DFT results

Formula & Case & Theory & Remark & Computed mean energy of the second-lowest minority-spin Cd p level in the gap (above the valence band edge) [eV] & Computed bottom of the second-lowest minority-spin Cd p level in the gap (above the valence band edge) [eV] & Computed top of the second-lowest minority-spin Cd p level in the gap (above the valence band edge) [eV] & Filling of the second-lowest minority-spin Cd p level in the gap [%] & Share on Cd of the second-lowest minority-spin Cd p level in the gap [%] \\
\hline
4H-SiC (P63mc) at a substitutional Cd doping level of 7.6×10²⁰/cm³ (1.56% of C lattice sites) & neutral impurity under periodic boundary conditions, hexagonal-layer site surrounded by 4 Si, site-symmetry group 3m, cell held at the undoped r2SCAN lattice, without spin-orbit coupling & HSE06 on r2SCAN geometries & not checked against measurements & 3.11 & 3.07 & 3.18 & 0.0 & 27 \\